Computed values

PBEsol at r2SCAN's lattice gives Al_Si-N_Si in Si (charge state -1, Cs symmetry) a mean distance from N to 2 Si neighbours (for the defect's N, 64-site cell, one k-point) of 1.827 Å and a bond length Al-N (at the defect, 64-site cell, one k-point) of 1.959 Å.